Computed values

Crystal	Space group	Theory	Result
La2Cu2AsO2Se	P4mm	DFT-r2SCAN	quadrupole coupling size (As) 100 MHz; highest NQR line (As) 50.2 MHz; field gradient Vzz (O) 0.77 ×10²¹ V/m²; field gradient's asymmetry (O) 0.10; quadrupole coupling size (O) 0.478 MHz; highest NQR line (O) 0.143 MHz
Y2NiCu3Ga4	P-4m2	DFT-r2SCAN	width of hyperbolic range 0.00 eV; mean interband ε2 from 800 to 2500 nm 33